hybrid DFT (HSE06) run on tetragonal HfTi₂Al₄ (I4/mmm) (remark: without LO-TO splitting) finished: highest Γ-point phonon frequency = 422 cm^-1
DFT (PBEsol) run on orthorhombic MoWN (Pmmn) finished: calculated energy band gap = 0.00 eV
DFT (PBEsol) run on tetragonal CaAl₂Te₄ (I422) finished: calculated lowest direct bandgap = 1.383 eV
hybrid DFT (HSE06) run on tetragonal ZrNbZn₆ (P4/mmm) finished: average volume per atom = 16.0 Å^3/atom
PBEsol+SOC run on rhombohedral Sn₂MoSiO₆ (R3) finished: calculated energy band gap = 0.00 eV
DFT (PBEsol) run on MgCuSn (F-43m) finished: DOS within ~0.2 eV of EF = 0.342 states/eV per atom, mean magnitude of the group velocity on the Fermi surface = 9.971 10⁵ m/s, direction-averaged Drude plasma frequency = 7.034 eV, directionally averaged resistivity–mean free path product = 10.70 10⁻¹⁶ Ω m²
WC run on cubic ScCu₃ (Fm3̄m), lattice parameters set to ScZn₃ values finished: DOS within ~0.2 eV of EF = 0.674 states/eV per atom, mean magnitude of the group velocity on the Fermi surface = 5.105 10⁵ m/s
DFT (r2SCAN) run on orthorhombic ordered Sc₀.₇₅In₀.₂₅N (Cmmm) finished: crystallographic density Dx = 5.386 g cm⁻³, average distance from each atom to its closest neighbor = 2.251 Å, lattice constant a = 6.404 Å, lattice constant b = 9.132 Å, c lattice constant = 3.223 Å, average distance from the In site to its 6 nearest neighbors = 2.316 Å
DFT (PBEsol) run on Al3AsSb2 (I-4m2) finished: harmonic average of the effective mass of holes over crystal directions = 0.184 m0, Voigt–Reuss–Hill shear modulus = 31.36 GPa, VRH Young's modulus = 79.88 GPa, c11 = 107.1 GPa, c12 = 25.66 GPa
PET-OMat-S (machine-learned potential) run on Zr3In2Zn (P4/mmm) (remark: without LO-TO splitting) finished: highest Γ-point phonon frequency = 184 cm^-1
DFT (PBEsol) run on rhombohedral ordered In₀.₅Ga₀.₅P₀.₅As₀.₅ (R3m) finished: average volume per atom = 24.0 Å^3/atom
PET-OMAD-S (machine-learned potential) run on cubic PdAuIn₂ (Fm3̄m) (remark: without LO-TO splitting) finished: highest Γ-point phonon frequency = 129 cm^-1
hybrid DFT (HSE06) run on tetragonal RbNaCdSnS₄ (I4̄) finished: enthalpy of formation = -0.94 eV/atom
BEEF-vdW run on tetragonal Sc₂RuIr (P4/mmm) finished: enthalpy of formation = -0.83 eV/atom
DFT (PBEsol) run on rhombohedral sodium metagallate (NaGaO₂) (R3̄m), biaxially strained by +1% in the (0001) plane finished: strain energy = 2.029 meV atom⁻¹, ⟨σ∥⟩ (tension positive) = 3.371 GPa
DFT (LDA) run on hexagonal HfMoP (P6̄2m) finished: DOS within ~0.2 eV of EF = 0.388 states/eV per atom
rVV10 run on triclinic ordered TiS₀.₅Se₁.₅ (P1̄) finished: enthalpy of formation = -1.16 eV/atom
OFR2 run on Sc2PdGa3 (P3m1) finished: DOS within ~0.2 eV of EF = 0.555 states/eV per atom
hybrid DFT (HSE06) run on monoclinic Sr₂N₂H (C2/c) finished: enthalpy of formation = -0.47 eV/atom
HISS run on ThSi2-type yttrium disilicide (I4₁/amd), under uniaxial strain of -3% in the [100] direction (remark: doubtful) finished: strain energy = 7.084 meV atom⁻¹
PET-MAD-S 1.6 (machine-learned potential) run on stannite-type copper magnesium tin sulfide finished: average volume per atom = 20.7 Å^3/atom
hybrid DFT (HSE06) run on cubic CaMnCr₄Se₈ (F4̄3m), under uniaxial strain of -0.5% in the [111] direction finished: lattice constant a = 10.89 Å, crystallographic density Dx = 4.813 g cm⁻³, average distance from each atom to its closest neighbor = 2.562 Å, shortest Ca–neighbor distance in the first coordination shell = 2.703 Å, maximum first-shell bond length around calcium = 2.705 Å, average strain perpendicular to the loading direction = 0.162 %
DFT (r2SCAN) run on monoclinic In₂Sc₃P₃N₂ (C2/m) finished: DOS within ~0.4 eV of EF = 0.139 states/eV per atom
SevenNet-l3i5 (machine-learned potential) run on rhombohedral Na₂H₆GeO₆ (R3̄) (remark: doubtful: it relaxed to a cell whose proportions differ from the given one's by over 8%) finished: average volume per atom = 8.8 Å^3/atom
hybrid DFT (HSE06) run on rhombohedral ordered ZnS₀.₈Te₀.₂ (R3m) (remark: without LO-TO splitting) finished: highest Γ-point phonon frequency = 338 cm^-1
DFT (PBEsol) run on tetragonal CrGe₂ (I4/mmm) finished: average volume per atom = 13.5 Å^3/atom
hybrid DFT (HSE06) run on cubic BaSrTlTaO₆ (F4̄3m) finished: maximum zone-centre vibrational frequency of the computational cell = 847.4 cm^-1
r2SCAN+D3(BJ) run on trigonal ordered Hf₀.₆Zr₀.₄S₁.₂Se₀.₈ (P3m1), pressurized to 1 GPa finished: volume strain εV = -2.917 %
DFT (r2SCAN) run on orthorhombic strontium pyrotantalate (Sr₂Ta₂O₇) (Cmcm), pressurized to 10 GPa (remark: without LO-TO splitting) finished: highest Γ-point phonon frequency = 938 cm^-1
rev-vdW-DF2 run on orthorhombic Zr₂BC (Amm2) finished: average volume per atom = 12.8 Å^3/atom
DFT (r2SCAN) run on tetragonal Ti₃Ag (P4/mmm) finished: DOS within ~0.2 eV of EF = 1.003 states/eV per atom, mean magnitude of the group velocity on the Fermi surface = 1.988 10⁵ m/s
HISS+SOC run on Ta2AlC MAX phase (P63/mmc) finished: average volume per atom = 14.1 Å^3/atom